First-principles data

A neutral manganese vacancy defect (Vac_Mn) in hetaerolite (zinc manganite) was studied in r2SCAN+U, where its total magnetic moment change ΔM upon vacancy formation equals 5 μ_B.